Simulation summary

clean Cu(111), ordered monolayer of the thiol C7H8S (R-SH → RS* + ½ H2, R = benzyl), packing density 5.21 molecules/nm², 2 per supercell; optB88-vdW on rev-vdW-DF2 geometries (remark: not checked against measurements; without the metal adatoms that real thiolates bind); reaction energy per molecule (from the uncoated surface and the gas, negative if favourable): -1.40 eV
bare Co(0001), ordered monolayer of the thiol C8H18S (R-SH → RS* + ½ H2, R = octyl), 3.81 molecules per nm², 1 per cell; r2SCAN+rVV10 on rev-vdW-DF2 geometries (remark: not checked against measurements); reaction energy per molecule (from the uncoated surface and the gas, negative if favourable): -2.31 eV; work function of the uncoated surface: 5.11 eV
clean W(110), ordered monolayer of the thiol C11H24OS (R-SH → RS* + ½ H2, R = 11-hydroxyundecyl), packing density 4.04 molecules/nm², 2 per supercell; optB88-vdW on rev-vdW-DF2 geometries (remark: not checked against measurements); reaction energy per molecule (from the uncoated surface and the gas, negative if favourable): -3.63 eV
bare α-Al2O3(0001), ordered monolayer of the alcohol C12H26O (R-OH → RO* + H*, R = dodecyl, H* on a surface anion), 3.41 molecules per nm², 2 per cell; BEEF-vdW on rev-vdW-DF2 geometries (remark: not checked against measurements); reaction energy per molecule (from the uncoated surface and the gas, negative if favourable): -2.31 eV
bare (-111) surface of the monoclinic polymorph of ZrO2, ordered monolayer of the thiol C12H10S (R-SH → RS* + H*, R = biphenyl-4-yl, H* on a surface anion), packing density 4.51 molecules/nm², 2 per supercell; optB88-vdW on rev-vdW-DF2 geometries (remark: not checked against measurements; protons moved, so the layer isn't quite the equation's product); reaction energy per molecule (from the uncoated surface and the gas, negative if favourable): -1.93 eV
bare (001) surface of the monoclinic polymorph of HfO2, ordered monolayer of the phosphonic acid C10H6F17O3P (R-PO(OH)2 → RPO3H* + H*, R = 1H,1H,2H,2H-perfluorodecyl, H* on a surface anion), packing density 2.53 molecules/nm², 2 per supercell; BEEF-vdW on rev-vdW-DF2 geometries (remark: not checked against measurements; protons moved, so the layer isn't quite the equation's product; includes a rearrangement of the surface); reaction energy per molecule (from the uncoated surface and the gas, negative if favourable): -3.73 eV
hydroxylated α-quartz SiO2(0001) (9.7 geminal silanols/nm²), ordered monolayer of the aminosilane C22H49NSi (O-H* + R-SiMe2(NMe2) → O-SiMe2R* + HNMe2, R = octadecyl), packing density 2.44 molecules/nm², 2 per supercell; optB88-vdW on rev-vdW-DF2 geometries (remark: not checked against measurements); reaction energy per molecule (from the uncoated surface and the gas, negative if favourable): -2.45 eV
Si(111) with every atop Si site capped by one H atom, ordered monolayer of the alkene C13H26 (Si-H* + R-CH=CH2 → Si-CH2CH2R*, R = undecyl), packing density 3.91 molecules/nm², 2 per supercell; rev-vdW-DF2 (remark: not checked against measurements); reaction energy per molecule (from the uncoated surface and the gas, negative if favourable): -2.25 eV; reaction energy per area (from the uncoated surface and the gas, negative if favourable): -8.8 eV/nm²
bare Mo(110), ordered monolayer of the phosphonic acid C8H19O3P (R-PO(OH)2 → RPO3* + H2, R = octyl), 3.58 molecules per nm², 1 per cell; optB88-vdW on rev-vdW-DF2 geometries (remark: not checked against measurements); reaction energy per molecule (from the uncoated surface and the gas, negative if favourable): -4.29 eV
clean Ta(110), ordered monolayer of the phosphonic acid C4H11O3P (R-PO(OH)2 → RPO3H* + ½ H2, R = butyl), packing density 4.35 molecules/nm², 1 per supercell; BEEF-vdW on rev-vdW-DF2 geometries (remark: not checked against measurements); reaction energy per molecule (from the uncoated surface and the gas, negative if favourable): -2.94 eV; work function of the uncoated surface: 5.01 eV
bare (001) surface of the monoclinic polymorph of WO3, ordered monolayer of the thiol C4H10S (R-SH → RS* + H*, R = butyl, H* on a surface anion), packing density 3.69 molecules/nm², 2 per supercell; BEEF-vdW on rev-vdW-DF2 geometries (remark: not checked against measurements; protons moved, so the layer isn't quite the equation's product); reaction energy per molecule (from the uncoated surface and the gas, negative if favourable): -0.80 eV
bare TiN(100), ordered monolayer of the alkyne C6H10 (R-C≡CH → RCC* + ½ H2, R = butyl), 4.48 molecules per nm², 2 per cell; rev-vdW-DF2 (remark: not checked against measurements); reaction energy per molecule (from the uncoated surface and the gas, negative if favourable): -0.56 eV; reaction energy per area (from the uncoated surface and the gas, negative if favourable): -2.5 eV/nm²; work function of the uncoated surface: 3.19 eV